Task: estimate the SevenNet-l3i5 (machine-learned potential) result for a substitutional silver impurity at the aluminum site (Ag_Al) (next to 10 Al and 2 Mo) in Al5Mo [C2/c] (1 out of 30).
Answer: substitution energy 0.37 eV

Task: estimate the GGA-PBEsol result for the AlTa2Zr3C2 (11-20) surface [P3m1] (7.9-Å-thick slab).
Answer: surface energy 2.47 J/m2

Task: estimate the r²SCAN result for a substitutional calcium impurity at the magnesium site (Ca_Mg) in ZnRhZrMg [F-43m] (1 out of 8).
Answer: lattice constant a 6.493 Å, mean distance from the doped site to its 8 nearest neighbours 2.885 Å and change in volume per atom 1.727 %

Task: estimate the GGA-PBEsol result for Ti2Zr3O5 [C2/m].
Answer: volume 12.3 Å³/atom

Task: estimate the r²SCAN result for a neutral Zn vacancy in Cu2ZnAlSe4 [I-42m] (32-atom cell).
Answer: density of states within about 0.4 eV of the Fermi level 0.580 states/eV per atom

Q: What does MS0 give for a neutral molybdenum antisite on the nickel site (Mo_Ni) in Ni4PtMo [F-43m] (24-atom supercell)?
A: The density of states within about 0.4 eV of the Fermi level is 0.926 states/eV per atom.

Q: What does HISS give for the CaBa (101) surface [P4/nmm] (8.3-Å-thick slab)?
A: The work function is 2.57 eV.

Q: What does r²SCAN give for NbMo2Si6 [C222]?
A: The density of states within about 0.4 eV of the Fermi level is 0.257 states/eV per atom.

Task: estimate the r²SCAN result for a substitutional lead impurity at the silicon site (Pb_Si) in Ti3C2Si MAX phase (1 out of 8).
Answer: lattice constant a 3.084 Å, lattice constant c 17.84 Å, mean distance from the doped site to its 6 nearest neighbours 2.821 Å and change in volume per atom 1.754 %

Task: estimate the MACE-MPA-0 (machine-learned potential) result for Pd5CuBa2O8 [P-4m2].
Answer: shear modulus (Hill average) 63.39 GPa, Young's modulus (Hill average) 164.2 GPa, highest zone-centre vibration of the computed cell 467.3 cm⁻¹, energy of mixing from BaCu3O4 and BaPd3O4 in the Pm-3n structure -3.813 meV/atom, Poisson's ratio (Hill average) 0.295 and longitudinal speed of sound in a polycrystal 5.330 km/s

Task: estimate the GGA-PBEsol result for a substitutional bismuth impurity at the antimony site (Bi_Sb) (8-fold site) in TiCe3Sb5 [P6_3/mcm] (1 out of 20).
Answer: substitution energy 0.42 eV

Task: estimate the rVV10 result for a neutral cobalt vacancy (V_Co) in CoNbTe2 [P3m1] (36-atom supercell, referenced to the pure elements).
Answer: defect formation energy 1.11 eV